{"compound": "homogeneous gas-phase silylation step Ti(CH3)Cl3 + SiHCl3 → Ti(SiCl3)(CH3)Cl2 + HCl", "method": "transition-state theory with Eckart tunneling on r²SCAN-D4//ωB97X-D3(BJ)", "remark": "not checked against measurements", "log10(k_∞/cm³ molecule⁻¹ s⁻¹) at 100 °C": -40.9, "log10(k_∞/cm³ molecule⁻¹ s⁻¹) at 200 °C": -35.5, "log10(k_∞/cm³ molecule⁻¹ s⁻¹) at 300 °C": -31.9, "log10(k_∞/cm³ molecule⁻¹ s⁻¹) at 400 °C": -29.4}